Simulation summary

Formula & Space group & System & Theory & Result \\
\hline
MgYSn$_2$ & I4/mmm & neutral vacancy on the magnesium sublattice, 36-atom cell & DFT (PBEsol) & density of states within about 0.4 eV of the Fermi level 0.478 states/eV per atom \\
ScMo$_2$In$_4$ & I4/mmm & - & DFT (r2SCAN) & density of states within about 0.4 eV of the Fermi level 0.559 states/eV per atom; shear modulus (Hill average) 45.23 GPa; Young's modulus (Hill average) 120.5 GPa; elastic constant C11 157.8 GPa; elastic constant C12 133.6 GPa; elastic constant C13 66.65 GPa \\